parallel-stacked bilayer InSe halfway between the AbbA BccB and AbbA CaaC stackings, 4 GPa pressure applied perpendicular to the layers, first letter is the lowest site, anion sites in capitals / HSE06-D3(BJ) on r2SCAN+rVV10 geometries (remark: not checked against measurements; sensitive to the layer spacing, which this method didn't relax) / energy (enthalpy) relative to AbbA BccB stacking: 76.32 meV per unit cell